Calculated properties

r2SCAN + defect scattering theory predicts that Mo-site W (W_Mo) in Mo₃Al (space group Pm-3n) (remark: not checked against measurements; spin-orbit coupling would change it) has a specific residual resistivity (dilute limit) of 0.240 μΩ cm per at.%.
B3LYP-D4/C-PCM gives the first transition state in the aqueous cleavage of the Si-N bond of Si(OH)3-NH2 (a cluster model of silicon nitride) by water (1 further explicit water, in pure water, associative path; at this point: Si-O forms and 2 H transfers) a d(Si–N) for the bond to the leaving group of 1.923 Å, an imaginary frequency magnitude of 933 cm-1, a Si···O distance for the bond being formed of 2.029 Å and an attack angle relative to the bond to the leaving group of 176 °.
r2SCAN+rVV10 predicts that the reaction B-N + NH3 → B-NH2 + H-N of one molecule with one B-N bond in Si₂₈B₂₄N₅₄C₈H₁₀ model of amorphous SiBCN with 8 at.% hydrogen (at one 1.48 Å bond picked for a low transition state, with the attacked B bonded to 2 N and 1 C, and the leaving N to 2 B and 1 Si at angles of 102° and 112° to the bond, before the molecule comes) (remark: the glass is a bond-switching model) has a Bader atomic charge Q of the attacked boron centre of 2.16 e and a Bader effective charge of the departing N atom of -2.28 e.
ωB97M-V/C-PCM//B3LYP-D4 predicts that the aqueous reaction Si(OH)(CH3)(SiH3)2 + HF → SiF(OH)(CH3)(SiH3) + SiH4 (undissociated molecules at 1 mol/L in pure water, no explicit solvent) (remark: checked against only a few measurements) has a Gibbs free energy change for the reaction at 25 °C of -156.3 kJ mol⁻¹.
RPBE//rev-vdW-DF2 gives SiCl₃OC(CH₃)(CHC(CH₃)(O))* → acac* + SiCl₃* on the Si-terminated NiSi₂(111) surface (acac: acetylacetonate) (remark: a lower, chelated state may have been missed; only an estimate, as no saddle converged) an activation energy from the adsorbed reactant of 1.36 eV.
HSE06 on r2SCAN geometries gives an In atom (bonded to 6 O at 2.10 to 2.37 Å) in a-InGaZnO (In:Ga:Zn = 3:1:2) (undefected host, quenched structure no. 2) (remark: such values missed their lab check, which had only other elements; a learned potential made the glass) a ¹¹⁵In nuclear quadrupole coupling constant (C_Q) of -265 MHz.
PBE0-D3(BJ)/SMD//B3LYP-D4 with 12 explicit outer waters gives the aqueous equilibrium [Cu(H2O)6]²⁺ + C5H5N ⇌ [Cu(C5H5N)(H2O)4]²⁺ + 2 H2O (ligand, in any protonation state: pyridine) (remark: the same calculation in ωB97M-V/SMD missed its lab check; the method's mean absolute error on like measurements is 2.2 log units) a log K for binding at 25 °C of 7.5.
r2SCAN+rVV10 gives monoclinic P21/c ZrO₂ co-doped with Al (3.12%) and Ta (3.12%) on the cation sublattice (zero pressure, one Zr₃₀AlTaO₆₄ SQS) a beta angle of the monoclinic unit cell of 99.0 ° and a cell volume divided by the number of cation sites of 34.77 Å³.
rev-vdW-DF2 predicts that the conversion of cyclo[CCHCHCHCH]* to cyclo[CCCHCHCH]* + H* over PtSi(011) (Si-terminated, axes chosen so that b < a < c) (remark: not checked against measurements) has an energy of reaction with all species adsorbed separately of 0.07 eV.
HSE predicts that substitutional Tc on the Ga site in GaInO₄Zn (space group P2/m) (with its cations ordered, in its lowest form at each charge) (remark: the supercell may bias an open shell's anisotropy; not checked against measurements) has a change in charged-state formation energy at EF = VBM, q = +1, hydrostatic ΔV/V = -1.5% of 120 meV, a change in charged-state formation energy at EF = VBM, q = +1, hydrostatic ΔV/V = +1.5% of -116 meV, a strain-induced shift in formation energy under -2% in-plane biaxial strain on (001), q = +1, EF = E_VBM of -19 meV, a strain-induced shift in formation energy under +2% in-plane biaxial strain on (001), q = +1, EF = E_VBM of 29 meV, a change in defect formation energy at -1% strain under uniaxial stress along [100], charge state +1, Fermi level at the VBM of -40 meV and a change in defect formation energy at +1% strain under uniaxial stress along [100], charge state +1, Fermi level at the VBM of 37 meV.
r2SCAN+rVV10//rev-vdW-DF2 predicts that the reaction Me-amd* + O* → CH3NC(CH3)NCH2* + OH* on Ru(10-15) (Me-amd: N,N'-dimethylacetamidinate) (remark: the same calculation in rev-vdW-DF2 missed its lab check) has an activation energy Ea (reference: reactants adsorbed separately) of 1.64 eV.
optB88-vdW//r2SCAN+rVV10 gives the reaction N-H* + Ru(EtCp)(dmpd) → N-Ru(EtCp)* + Hdmpd (Ru(EtCp)(dmpd) = (2,4-dimethylpentadienyl)(ethylcyclopentadienyl)ruthenium) at a full inhibitor layer of butanal (bound by butanal → C4H8O*; 0.9 per nm²) on amorphous Si₃N₄ with surface densities of 4.3 NH₂ and 4.3 NH per nm² (1.16 nm² supercell) (remark: not checked against measurements; its edge-sharing tetrahedra may be unusually reactive; one patch of a glass that a learned potential made; the slab has a lower form) an energy change of reaction from isolated reactants to adsorbed products of -0.69 eV and an energy of the separated products relative to the separated reactants of 0.43 eV.
optB88-vdW//rev-vdW-DF2 gives the surface dissociation step PH₃* + * → PH₂* + H* on Al/Co-terminated CoAl(110) (remark: not checked against measurements) an energy of reaction with all species adsorbed separately of -0.99 eV.
binary-encounter-Bethe (BEB) theory on Hartree-Fock orbitals with an ωB97M-V threshold predicts that gaseous Sb(OEt) (name: ethoxoantimony) (remark: not checked against measurements) has a peak value of the total electron ionisation cross-section Q_ion of 11.3 Å² and a peak position of the electron-impact ionization cross section of 69 eV.
r²SCAN gives interstitial Ru in Cu2O (space group Pn-3m) (remark: the guest may have taken a host atom's site) a d_min(Ru–O), q = 0 of 1.98 Å.
LAK predicts that B20 PdGa (r2SCAN-optimized geometry) has a ballistic conductance per unit area across the (001) plane of 0.483 ×10¹⁵ S/m², a ballistic conductance per unit area across the (110) plane of 0.459 ×10¹⁵ S/m² and a ballistic conductance per unit area across the (111) plane of 0.480 ×10¹⁵ S/m².